Calculated properties

1. CsRbSn₂O₃ in R-3m, #166, start: HSE06: derived from G0W0@HSE06 widening of HSE06's gap by G0W0 0.98 eV
2. BaPtH₄ in C2/c, #15: derived from G0W0@HSE06 widening of HSE06's gap by G0W0 0.99 eV
3. NaCaAs in P-62m, #189, start: HSE06: derived from G0W0@HSE06 widening of HSE06's gap by G0W0 0.44 eV
4. K₃O(OH) in R3c, #161, start: HSE06: derived from G0W0@HSE06 widening of HSE06's gap by G0W0 1.31 eV
5. Rb2LiNbS4 in Fddd, start: HSE06: derived from G0W0@HSE06 widening of HSE06's gap by G0W0 1.13 eV
6. cotunnite-type CaH2 in Pnma: derived from G0W0@HSE06 widening of HSE06's gap by G0W0 1.34 eV
7. CsH in Pm-3m: derived from G0W0@HSE06 widening of HSE06's gap by G0W0 1.49 eV
8. K₄TeO₅ in I4, #79, start: HSE06: derived from G0W0@HSE06 widening of HSE06's gap by G0W0 1.56 eV
9. K₂COS₂·2H₂O in P1, #1: derived from G0W0@HSE06 widening of HSE06's gap by G0W0 1.98 eV
10. ordered Cs₀.₂₅Rb₀.₅K₀.₂₅S in P3m1, #156: derived from G0W0@HSE06 widening of HSE06's gap by G0W0 1.54 eV
11. KBiCl2F6 in P63/mmc: derived from G0W0@HSE06 widening of HSE06's gap by G0W0 3.21 eV
12. Ba₄PdH₂F₆ in I4/mmm, #139: derived from G0W0@HSE06 widening of HSE06's gap by G0W0 0.78 eV